First-principles data

PBE0-D3(BJ) gives the gas-phase reaction Sb(SiH3)3 → Sb(SiH3)2 + SiH3 a length of the Sb-Si bond to the dissociating ligand before dissociation of 2.566 Å, a Wiberg-Mayer bond order to the leaving group (total) of 1.00, a relaxed force constant of the cleaved bond, before cleavage of 138 N/m, a sum of Bader atomic charges over the leaving ligand in the reactant of 0.07 e and a vertical bond dissociation energy, electronic energy only of 260 kJ/mol.